DFT results

DFT-PBEsol predicts that the (010) surface plane of ZrSiN₂F₂ [Fdd2] (7.4 Å film) has a mean distance to the closest neighbouring atom of 1.749 angstrom, a separation of the film's two opposite outermost atomic planes of 7.333 angstrom and a min. internuclear distance of 1.642 angstrom. DFT-PBEsol predicts that the (11-20) surface plane of zirconium sulfocarbide MAX phase (6.8 Å film) has a mean distance to the closest neighbouring atom of 2.306 angstrom, a separation of the film's two opposite outermost atomic planes of 5.454 angstrom and a min. internuclear distance of 2.203 angstrom. DFT-PBEsol predicts that the (101) surface plane of CoNiSi₄ [P4/mmm] (9.2 Å film) has a mean distance to the closest neighbouring atom of 2.289 angstrom, a separation of the film's two opposite outermost atomic planes of 7.617 angstrom and a min. internuclear distance of 2.263 angstrom. DFT-PBEsol predicts that the (100) surface plane of Pd₂GeSi [P2₁] (14.8 Å film) has a mean distance to the closest neighbouring atom of 2.469 angstrom, a separation of the film's two opposite outermost atomic planes of 13.43 angstrom and a min. internuclear distance of 2.391 angstrom. DFT (LDA) gives a slab model of the (0001) surface of Mg₃Sn (about 10 Å thick, with Zn for the outermost Mg) a mean distance to the closest neighbouring atom of 2.820 angstrom, an out-of-plane distance between the outermost atoms of 7.727 angstrom and a substituent–host NN distance in the slab of 2.863 angstrom. DFT-PBEsol gives the (010) surface plane of SrCaNi₄As₄ [C2/m] (6.1 Å film) a mean distance to the closest neighbouring atom of 2.436 angstrom, a separation of the film's two opposite outermost atomic planes of 4.379 angstrom and a min. internuclear distance of 2.246 angstrom. DFT-PBE predicts that the (100) surface plane of NiCu₆ [C2/m] (12.6 Å film) has a mean distance to the closest neighbouring atom of 2.505 angstrom, a separation of the film's two opposite outermost atomic planes of 11.79 angstrom and a min. internuclear distance of 2.456 angstrom. DFT-PBE predicts that the (110) surface plane of Hf₂RuNi [P4/mmm] (9.1 Å film) has a mean distance to the closest neighbouring atom of 2.635 angstrom, a separation of the film's two opposite outermost atomic planes of 6.942 angstrom and a min. internuclear distance of 2.584 angstrom. PBE+D3(BJ) gives a sheet of Al2TeSe [R3m] (4 layers) a mean distance to the closest neighbouring atom of 2.549 angstrom, an out-of-plane distance between the outermost atoms of 29.97 angstrom and an average interlayer spacing of 8.318 angstrom. DFT-PBEsol predicts that the (010) surface plane of TiGeSi [Fdd2] (4.3 Å film) has a mean distance to the closest neighbouring atom of 2.487 angstrom, a separation of the film's two opposite outermost atomic planes of 2.683 angstrom and a min. internuclear distance of 2.466 angstrom. DFT-PBEsol predicts that the (10-10) surface plane of zinc telluride [P6₃mc] (8.7 Å film) has a mean distance to the closest neighbouring atom of 2.527 angstrom, a separation of the film's two opposite outermost atomic planes of 7.958 angstrom and a min. internuclear distance of 2.388 angstrom. DFT-PBE predicts that the (110) surface plane of LiPd₂Cu [Fm-3m] (10.6 Å film) has a mean distance to the closest neighbouring atom of 2.567 angstrom, a separation of the film's two opposite outermost atomic planes of 8.975 angstrom and a min. internuclear distance of 2.516 angstrom.